Computed values

Compound & Method & Remark & kAF (T = 300 K) [W/(m K)] & 300 K thermal diffusivity [mm²/s] \\
\hline
amorphous Si50Hf27Al23 oxynitride with 50% N & r²SCAN+rVV10 & a learned potential made the glass; this method failed its lab check; its conductivities tend to be low & 0.814 & 0.375 \\
amorphous Hf46Al26La15Zr13 oxynitride with 34% N & r²SCAN+rVV10 & a learned potential made the glass; this method failed its lab check; its conductivities tend to be low & 0.747 & 0.323 \\
melt-quenched amorphous aluminum niobium oxide (Al0.71Nb0.29O1.79) & r²SCAN+rVV10 & a learned potential made the glass; this method failed its lab check; its conductivities tend to be low & 1.11 & 0.463 \\
amorphous Sn31Zn30Si24Ga15 oxide & r²SCAN+rVV10 & a learned potential made the glass; this method failed its lab check; its conductivities tend to be low & 0.691 & 0.290 \\
melt-quenched amorphous silicon barium oxide (Si0.89Ba0.11O1.89) & r²SCAN+rVV10 & a learned potential made the glass; this method failed its lab check; its conductivities tend to be low & 0.808 & 0.483 \\
melt-quenched amorphous Se-Sb-As (34 at.% Sb and 23 at.% As, balance Se) & r²SCAN+rVV10 & a learned potential made the glass; this method failed its lab check; its conductivities tend to be low & 0.165 & 0.122 \\
melt-quenched amorphous Te-As (35 at.% As, balance Te) & r²SCAN+rVV10 & a learned potential made the glass; this method failed its lab check; its conductivities tend to be low & 0.135 & 0.111 \\
melt-quenched amorphous Te-Sb-Se (22 at.% Sb and 13 at.% Se, balance Te) & r²SCAN+rVV10 & a learned potential made the glass; this method failed its lab check; its conductivities tend to be low & 0.157 & 0.135 \\
melt-quenched amorphous B0.873N0.127:H (21 at.% H, ρ = 1.824 g/cm³) & r²SCAN+rVV10 & a learned potential made the glass; the alloy has partly unmixed; this method failed its lab check; its conductivities tend to be low & 0.931 & 0.435 \\
melt-quenched amorphous Pb7.2O62.3Bi3.7Al8.3Si18.6 & r²SCAN+rVV10 & a learned potential made the glass; this method failed its lab check; its conductivities tend to be low & 0.609 & 0.327 \\
melt-quenched amorphous Te-Ge (47 at.% Ge, balance Te) & r²SCAN+rVV10 & a learned potential made the glass; this method failed its lab check; its conductivities tend to be low & 0.167 & 0.128 \\
melt-quenched amorphous aluminum barium oxide (Al0.68Ba0.32O1.34) & r²SCAN+rVV10 & a learned potential made the glass; this method failed its lab check; its conductivities tend to be low & 0.711 & 0.365 \\
amorphous Ge22Sb18Se60 & r²SCAN+rVV10 & a learned potential made the glass; this method failed its lab check; its conductivities tend to be low & 0.156 & 0.119 \\
melt-quenched amorphous As-Ge-Te-Se (28 at.% Ge, 23 at.% Te and 21 at.% Se, balance As) & r²SCAN+rVV10 & a learned potential made the glass; this method failed its lab check; its conductivities tend to be low & 0.150 & 0.111 \\
melt-quenched amorphous Si0.054B0.652N0.293:H (8 at.% H, ρ = 2.475 g/cm³) & r²SCAN+rVV10 & a learned potential made the glass; this method failed its lab check; its conductivities tend to be low & 1.42 & 0.608 \\
melt-quenched amorphous Te-Sb (12 at.% Sb, balance Te) & r²SCAN+rVV10 & a learned potential made the glass; this method failed its lab check; its conductivities tend to be low & 0.158 & 0.139 \\
melt-quenched amorphous La-Y-Al-O (cation ratio La:Y:Al = 54:24:22) & r²SCAN+rVV10 & a learned potential made the glass; this method failed its lab check; its conductivities tend to be low & 0.751 & 0.348 \\
melt-quenched amorphous SiON (38 at.% Si, 34.1 at.% O and 27.9 at.% N) & r²SCAN+rVV10 & a learned potential made the glass; this method failed its lab check; its conductivities tend to be low & 1.07 & 0.572 \\
amorphous C43H32Si15B10 at 2.327 g/cm³ & r²SCAN+rVV10 & a learned potential made the glass; this method failed its lab check; its conductivities tend to be low & 1.01 & 0.487 \\
amorphous Al94Zr6 oxynitride with 12% N & r²SCAN+rVV10 & a learned potential made the glass; this method failed its lab check; its conductivities tend to be low & 1.44 & 0.590 \\
amorphous La35Al33Hf32 oxide & r²SCAN+rVV10 & a learned potential made the glass; this method failed its lab check; its conductivities tend to be low & 0.760 & 0.330 \\
melt-quenched amorphous Te-Ge-Se (34 at.% Ge and 31 at.% Se, balance Te) & r²SCAN+rVV10 & a learned potential made the glass; this method failed its lab check; its conductivities tend to be low & 0.138 & 0.110 \\
melt-quenched amorphous Se-Ge-Sb-Sn (22 at.% Ge, 14 at.% Sb and 5 at.% Sn, balance Se) & r²SCAN+rVV10 & a learned potential made the glass; this method failed its lab check; its conductivities tend to be low & 0.157 & 0.118 \\
melt-quenched amorphous HfSiON (21.4 at.% Hf, 13.1 at.% Si, 58.3 at.% O and 7.2 at.% N) & r²SCAN+rVV10 & a learned potential made the glass; this method failed its lab check; its conductivities tend to be low & 0.673 & 0.301 \\
melt-quenched amorphous HfSiZrON (27.7 at.% Hf, 7.3 at.% Si, 3.5 at.% Zr, 30.8 at.% O and 30.8 at.% N) & r²SCAN+rVV10 & a learned potential made the glass; this method failed its lab check; its conductivities tend to be low & 0.757 & 0.317 \\
melt-quenched amorphous C:H (10 at.% H, ρ = 2.588 g/cm³) & r²SCAN+rVV10 & a learned potential made the glass; this method failed its lab check; its conductivities tend to be low & 1.88 & 0.984 \\
melt-quenched amorphous IGTO (In:Ga:Sn = 60:35:5) & r²SCAN+rVV10 & a learned potential made the glass; this method failed its lab check; its conductivities tend to be low & 0.795 & 0.311 \\
melt-quenched amorphous indium hafnium oxide (In0.7Hf0.3O1.65) & r²SCAN+rVV10 & a learned potential made the glass; this method failed its lab check; its conductivities tend to be low & 0.799 & 0.323 \\
amorphous Si61Ti25Al8Zr6 oxide & r²SCAN+rVV10 & a learned potential made the glass; this method failed its lab check; its conductivities tend to be low & 0.884 & 0.454 \\
melt-quenched amorphous tantalum germanium silicon niobium oxide (Ta0.31Ge0.3Si0.24Nb0.15O2.23) & r²SCAN+rVV10 & a learned potential made the glass; the cells have voids; this method failed its lab check; its conductivities tend to be low & 0.616 & 0.323 \\
melt-quenched amorphous Se-Ge-In (46 at.% Ge and 6 at.% In, balance Se) & r²SCAN+rVV10 & a learned potential made the glass; this method failed its lab check; its conductivities tend to be low & 0.216 & 0.144 \\
melt-quenched amorphous zirconium niobium lanthanum oxide (Zr0.5Nb0.3La0.2O2.05) & r²SCAN+rVV10 & a learned potential made the glass; this method failed its lab check; its conductivities tend to be low & 0.895 & 0.378 \\